Calculated properties

A (10-10) slab of Hf2CN [P-3m1, trigonal] (8.2 Å film) was studied in PBE, where its work function equals 3.34 eV. Within PBE, a Zn substitutional on Al in AlInO3 [R32, rhombohedral] (1 in 8) is found to have a lattice constant a of 5.258 Å, a lattice constant c of 13.86 Å, a mean distance from the doped site to its 6 nearest neighbours of 2.139 Å and a change in volume per atom of 1.420 %.